[ωB97X-D3(BJ)] product complex of the gas-phase protolysis RuCp2 + PH3 → Ru(PH2)Cp + CpH, multiplicity: singlet: scissile Ru–C bond distance = 2.12 Å, Mayer bond order of the reaction's scissile Ru–C bond = 2.39, scissile H–P bond distance = 2.42 Å, Mayer bond order of the reaction's scissile H–P bond = 0.00, r(Ru–P) for the bond made in the reaction = 2.42 Å, MBO(Ru–P) for the bond formed during the reaction = 0.83